Computed values

The (10-10) surface of 2H-CuFeO2 (space group P63/mmc) (ending in CuO2 over 2 Fe, from the bulk band edges) was studied in HSE06, where its electron affinity (EA) equals 4.09 eV.
Within r²SCAN, a (10-10) slab of SrGaSbO (space group P6_3mc, #186) (half a layer of Ga2O2 termination above SrSb, from the bulk band edges) is found to have an electron affinity (EA) of 2.36 eV.
Within HSE06, a (2 0 -1) slab of NaCu2(SeO4)2(OH)2 (space group C2/m, #12) (O termination above O, Se and H, from the bulk band edges) is found to have an electron affinity (EA) of 7.74 eV.
A (0 1 0) slab of SbO2 (space group Pnna, #52) (half a layer of Sb termination above O, from the bulk band edges) was studied in r²SCAN, where its electron affinity (EA) equals 2.98 eV.
Within HSE06, a (0 1 0) slab of LaP2 (space group Cc, #9) (La2P termination above 2 P, from the bulk band edges) is found to have an electron affinity (EA) of 2.46 eV.
A (1 1 2) slab of InPS4 (space group I-4, #82) (S termination above 2 S, from the bulk band edges) was studied in r²SCAN, where its electron affinity (EA) equals 4.40 eV.
A (0001) slab of ordered W0.5Mo0.5S2 (space group P-6m2, #187) (S termination above W, from the bulk band edges) was studied in HSE06, where its electron affinity (EA) equals 4.20 eV.
A (0 1 0) slab of NaCdVO4 (space group Cmcm, #63) (2 O termination above Na, from the bulk band edges) was studied in HSE06, where its electron affinity (EA) equals 3.48 eV.
A (0 1 0) slab of Ni(O2)2F2 (space group Pca2_1, #29) (half a layer of O termination above O, F, Ni, O, OF, OF, O, Ni, F, O, 2 O and O, from the bulk band edges) was studied in r2SCAN+rVV10, where its electron affinity (EA) equals 5.61 eV.
Within r²SCAN, a (1 5 0) slab of Pb5ZrTi4O15 (space group Cmm2, #35) (ZrTi4O10 termination above Pb5O5, from the bulk band edges) is found to have an electron affinity (EA) of 3.25 eV.
Within r2SCAN+rVV10, a (0 0 1) slab of Ag2HgSiTe2Se2 (space group C2, #5) (half a layer of Hg termination above Te, from the bulk band edges) is found to have an electron affinity (EA) of 4.55 eV.
A (0 1 0) slab of BaAu2SiSe4 (space group I222, #23) (2 Se termination above BaAu2Si, from the bulk band edges) was studied in r2SCAN+rVV10, where its electron affinity (EA) equals 4.23 eV.